{"formula": "Cr segregant at the Σ11 (113)[1-10] STGB in fcc Rh", "case": "A = 0.84 nm² per solute", "xc": "DFT-PBEsol", "remark": "the same calculation in r2SCAN missed its lab check", "segregation energy from a substitutional site in bulk Rh (negative if bound) (most stable site) [eV]": -0.03}